Task: estimate the r2SCAN meta-GGA result for ZrCuSi<sub>2</sub> (zirconium copper silicide) (P4/nmm).
Answer: average volume per atom 15.5 Å^3/atom

Q: What does r2SCAN meta-GGA give for SrCa2BN3 (P4/mmm)?
A: The E<sub>f</sub> is -1.17 eV per atom.

Q: What does HSE06 hybrid DFT give for Lu3Al5O12 (Ia-3d)?
A: The E<sub>f</sub> is -3.39 eV per atom.

Task: estimate the the study of doping limits (r2SCAN, against HSE06's band edges) result for AgMg<sub>2</sub>GaS<sub>4</sub> (silver magnesium gallium sulfide) (I-42m).
Answer: n-type doping limit (E<sub>CBM</sub> − E<sub>F</sub>) 0.84 eV, p-type Fermi-level pinning energy above the valence-band maximum 0.83 eV and max(n-type doping limit below CBM, p-type doping limit above VBM) 0.84 eV

Task: estimate the r2SCAN meta-GGA result for α-Sr2VO4 (I4/mmm).
Answer: theoretical density 5.27 g cm⁻³, E<sub>hull</sub> (compound itself excluded from the hull) -8 meV/atom, cohesive energy per atom 5.85 eV per atom and density of states at the Fermi level 0.26 per eV per atom

Task: estimate the r2SCAN meta-GGA result for ordered Sn<sub>0.875</sub>Ge<sub>0.125</sub>O<sub>2</sub> (Immm).
Answer: total magnetic moment per atom 0.00 μB/atom

Q: What does HSE06 hybrid DFT give for ZrIrAs (Pnma)?
A: The calculated bandgap energy is 0.00 eV.

Task: estimate the r2SCAN meta-GGA result for CaMgAl3 (I-4m2).
Answer: theoretical density 2.17 g cm⁻³, E<sub>hull</sub> (compound itself excluded from the hull) 23 meV/atom, cohesive energy per atom 3.12 eV per atom and density of states at the Fermi level 0.23 per eV per atom

Task: estimate the r2SCAN meta-GGA result for Cr23C6-type Co<sub>23</sub>B<sub>6</sub>.
Answer: total magnetic moment per atom 1.19 μB/atom

Task: estimate the r2SCAN meta-GGA result for Pr<sub>2</sub>Sn<sub>3</sub>Bi intermetallic (Amm2).
Answer: theoretical density 8.00 g cm⁻³, E<sub>hull</sub> (compound itself excluded from the hull) 43 meV/atom and density of states at the Fermi level 0.37 per eV per atom

Q: What does optB86b-vdW give for WSe11F72 (P-3)?
A: The total magnetic moment per atom is 0.00 μB/atom.

Task: estimate the r2SCAN meta-GGA result for Dy2FeC4 (Ibam).
Answer: theoretical density 7.95 g cm⁻³, E<sub>hull</sub> (compound itself excluded from the hull) 0 meV/atom and density of states at the Fermi level 0.03 per eV per atom

Q: What does the study of a defect (r2SCAN, along one configuration coordinate) give for Mg on Ga's site in ZnInGaO4 (R3m)?
A: The full width at half maximum of the defect emission at room temperature is 0.52 eV and the defect Huang-Rhys factor S is 11.9.

Q: What does r2SCAN meta-GGA give for a (001)-oriented surface of RbTl<sub>3</sub>I<sub>6</sub>O<sub>18</sub> (P-1)?
A: The surface formation energy is 0.19 J m⁻².

Task: estimate the r2SCAN meta-GGA result for a (010)-oriented surface of Mg<sub>2</sub>NiNb<sub>2</sub>O<sub>8</sub> (magnesium nickel niobium oxide) (C2/c).
Answer: surface formation energy 1.17 J m⁻²

Task: estimate the r2SCAN, of the electrons alone, at long wavelengths result for ScNbO<sub>4</sub> (scandium niobium oxide) (C2/c).
Answer: Δn 0.167 and refractive index 2.271

Task: estimate the rev-vdW-DF2 result for SrSnO<sub>2</sub> (strontium tin oxide) (Pmmn).
Answer: E<sub>f</sub> -2.15 eV per atom

Task: estimate the r2SCAN+rVV10 result for stannite-type GaZn<sub>2</sub>CuSe<sub>4</sub>.
Answer: theoretical density 5.48 g cm⁻³, E<sub>hull</sub> (compound itself excluded from the hull) 4 meV/atom and cohesive energy per atom 3.36 eV per atom

Q: What does r2SCAN meta-GGA give for Zn(N3)2 (C2)?
A: The theoretical density is 2.52 g cm⁻³, the E<sub>hull</sub> (compound itself excluded from the hull) is 415 meV/atom and the cohesive energy per atom is 3.92 eV per atom.

Task: estimate the HSE06 hybrid DFT result for Bi<sub>4</sub>SiTe<sub>7</sub> (P-3m1).
Answer: calculated bandgap energy 0.93 eV

Q: What does r2SCAN meta-GGA give for MgAg<sub>5</sub> intermetallic (P-62m)?
A: The relative area of the {0001} form in the equilibrium morphology is 17 %.

Q: What does HSE06 hybrid DFT give for AgMn4O8 (I4/m)?
A: The average volume per atom is 10.6 Å^3/atom.

Task: estimate the r2SCAN meta-GGA result for Cs2CdI4 (Pnma).
Answer: E<sub>f</sub> -1.36 eV per atom

Q: What does r2SCAN meta-GGA give for a (021)-oriented surface of MgV<sub>47</sub>N<sub>24</sub> (magnesium vanadium nitride) (Cm)?
A: The surface formation energy is 2.77 J m⁻².

Task: estimate the r2SCAN meta-GGA result for Rb2NaYCl6 (Fm-3m).
Answer: average volume per atom 30.1 Å^3/atom

Q: What does r2SCAN meta-GGA give for YZr<sub>5</sub>N<sub>4</sub> (yttrium zirconium nitride) (C2/m)?
A: The elastic shear modulus is 105 GPa and the modulus of elasticity is 263 GPa.

Q: What does r2SCAN+rVV10 give for a (010)-oriented surface of SnZn<sub>2</sub>GeN<sub>4</sub> (Pc)?
A: The ionization potential (IP) is 5.65 eV.

Q: What does r2SCAN+rVV10 give for Al<sub>7</sub>SbSi<sub>16</sub>O<sub>48</sub> (P1)?
A: The E<sub>f</sub> is -2.86 eV per atom.

Task: estimate the HSE06 hybrid DFT result for K2NiF4-type Ca2GeO4 (I4/mmm).
Answer: E<sub>f</sub> -2.52 eV per atom

Q: What does r2SCAN meta-GGA give for a (11-1)-oriented surface of Zn<sub>16</sub>Si<sub>16</sub>Sb<sub>31</sub>P (C2)?
A: The surface formation energy is 0.62 J m⁻².

Task: estimate the r2SCAN meta-GGA result for PaVO<sub>5</sub> (protactinium vanadium oxide) (C2/c).
Answer: calculated bandgap energy 3.20 eV

Q: What does r2SCAN meta-GGA give for a (213)-oriented surface of FeIr<sub>3</sub> intermetallic (I4/mmm)?
A: The work function φ is 4.94 eV.